gas-phase dissociative ionization e⁻ + AlHEt → AlEt⁺ + H + 2 e⁻ | B2GP-PLYP-D3(BJ)//ωB97X-D3(BJ) (remark: not checked against measurements) | thermodynamic threshold energy at 0 K 9.36 eV
amorphous Nb<sub>2</sub>O<sub>5</sub> network, one He atom, most stable site in a single supercell, center 2.78 Å from the nearest unperturbed host atom, shortest guest–host distance d(He–O) = 2.81 Å | r²SCAN on r²SCAN+rVV10 geometries (remark: not checked against measurements; a learned potential made the glass) | E<sub>sol</sub> (vs. free gas, < 0 if bound) 0.03 eV
hydroxylated α-Al<sub>2</sub>O<sub>3</sub>(0001) (15.3 bridging OH/nm²), C atom (in C2F3O2; bonded to 2 O and C) of the adsorbed product of the step OH* + CF3COOH → O2CCF3* + H2O, adsorption density 0.73 nm⁻² | HSE06 ΔSCF on r²SCAN+rVV10 geometries (remark: not checked against measurements; the product may have lower forms; less sure, as electrons probably drifted into a level that the hole pulls down) | chemical shift ΔE<sub>b</sub> of the carbon 1s binding energy relative to carbon bonded to 2 oxygen atoms and to carbon in CF<sub>3</sub>COOH vapour -2.97 eV
AlH(CH<sub>3</sub>)<sub>2</sub>Cl* + TiCl<sub>3</sub>* -> Al(CH<sub>3</sub>)<sub>2</sub>Cl* + TiHCl<sub>3</sub>* on Al-terminated Al<sub>3</sub>Ti (110) | RPBE//rev-vdW-DF2 (remark: further bonds break past the saddle) | activation energy relative to the separately adsorbed reactants 0.70 eV
combined attack of HF(aq) and H<sub>3</sub>O⁺(aq) that cleaves the Si–N bond in silicon nitride modeled as the cluster Si(NH<sub>2</sub>)<sub>2</sub>F-NH<sub>2</sub>, 3 additional explicit water molecules, 1 M preassociated etchant, associative pathway | PBE0-D3(BJ)/SMD//B3LYP-D4 (remark: this method missed its lab check; a lower path may exist; ωB97M-V's Si-N barriers are far below those from measured etch rates) | Gibbs free energy barrier at 25 °C (largest rise from the reactants or any preceding minimum) 57.0 kJ mol⁻¹ | log10 k (Eyring, per bond, k in s⁻¹, 25 °C, 1 M preassociated etchant) 2.8
the gas-phase dissociation SiH3O → Si(O)H2 + H, parent molecule: siloxy radical | ωB97M-V//ωB97X-D3(BJ) (remark: not checked against measurements) | ΔE<sub>diss</sub>(0 K) 1.28 eV
transition state of the gas-phase oxygen transfer RhCl(CO) + N2O → RhOCl(CO) + N2, via the spin-triplet route | ωB97X-D3(BJ) | total spin population on the atoms of the first reactant 1.55
Si(111), with one Cl on each top Si atom, etch step (*Si)3SiCl + Cl2(g) → (*Si)2SiCl2 + *SiCl (Cl2 breaking the Si-Si back bond), 1.15 nm² cell | rev-vdW-DF2//r²SCAN+rVV10 (remark: not checked against measurements; an adsorbed atom ends beneath the surface) | ΔE (separated reactants → product, best site) 0.54 eV
MnP-type zirconium monotelluride, structure optimized with r2SCAN, axes chosen so that a > c > b | r²SCAN+SOC | ballistic conductance per unit area across the (001) plane 0.143 ×10¹⁵ S/m² | ballistic conductance per unit area across the (100) plane 0.176 ×10¹⁵ S/m² | ballistic conductance per unit area across the (010) plane 0.199 ×10¹⁵ S/m² | ballistic conductance per unit area across the (110) plane 0.199 ×10¹⁵ S/m² | ballistic conductance per unit area across the (101) plane 0.157 ×10¹⁵ S/m² | ballistic conductance per unit area across the (011) plane 0.189 ×10¹⁵ S/m²
gas-phase DI channel e⁻ + GaH<sub>2</sub>(NiPr<sub>2</sub>) → 2e⁻ + GaH(NiPr<sub>2</sub>)⁺ + H | B2GP-PLYP-D3(BJ)//ωB97X-D3(BJ) (remark: not checked against measurements) | thermodynamic threshold energy at 0 K 9.23 eV
initially clean Cu(111) after adsorption of 4.6 Cl atoms per nm², reaction 1/2 Cl2(g) → Cl(surface), A = 0.66 nm² per surface cell | r²SCAN+rVV10 (remark: this method missed its lab check) | mean energy of reaction for building up this coverage from zero -2.33 eV | mean energy change of the reaction on going from 1.5 nm⁻² to this coverage -2.35 eV
L12 Al3Lu(111) with 8.3 O atoms per nm², deposited at random and annealed, average of 2 samples, 120 Å² surface supercell | r2SCAN (remark: not checked against measurements) | fraction of reflected electrons with conserved in-plane wavevector 0.37 | fraction of electron reflection that is interband 0.41
amorphous form of InGaZnO<sub>4</sub>, H atom (neighbours In at 1.92 Å (which has 5 O), In at 2.25 Å (5 O); nearest O at 2.75 and 2.80 Å) at an O vacancy holding one H (charge -1; as H on metal; the missing O was bonded to 3 In and 1 Ga; nearest metals In at 2.1 Å, In at 2.3 Å, Ga at 2.4 Å, In at 2.6 Å and Ga at 3.7 Å) | r2SCAN (remark: such values missed their lab check, which had only other elements; a learned potential made the glass; metals trap two of the electrons, and in HSE06 such forms are almost never as stable as charge +1) | ²H C_Q 0.028 MHz | EFG asymmetry parameter η 0.57
Si–Si bond-breaking reaction in H2O solution between HF and an edge SiH<sub>2</sub>-Si unit of the H-saturated Si10 cage representing a silicon (100) facet, 3 extra explicit H2O, [etchant] = 1 M, direct route, no adduct | ωB97M-V/SMD//B3LYP-D4 (remark: this method missed its lab check) | Gibbs free energy of the reactant complex relative to the separated reactants at 25 °C 26.7 kJ mol⁻¹ | relative free energy of the TS (Si-F formation, Si-Si cleavage and 3 H transfers, separated reactants = 0, 25 °C) 108.4 kJ mol⁻¹ | free energy of the product complex with respect to the isolated reactants at 25 °C -29.7 kJ mol⁻¹
aluminium (space group Fm-3m, no. 225), defect pair of manganese and off-center fluorine, each replacing one aluminum atom,, cell with 108 lattice sites, actual separation 3.51 Å, nominal site separation 4.88 Å, 2 bridging host atoms, F 3-fold coordinated to Al | r2SCAN (remark: this method missed its lab check on indium's pairs in Cu and Ag; may include binding to the vacancy beside F; may not be converged with the k-mesh) | binding energy of the complex (positive if association is favoured) 0.030 eV
HfO<sub>2</sub>:Ca (Pca2₁, 6.25% cation-site substitution, 3.12% of O sites vacant for charge balance), (001) film, biaxial strain ε = 0%, one quasi-random cation arrangement in a Hf<sub>30</sub>Ca<sub>2</sub>O<sub>62</sub> cell | r²SCAN+rVV10 (remark: not checked against measurements) | a-axis lattice constant 5.241 angstrom | b 5.023 angstrom | lattice constant c 5.085 angstrom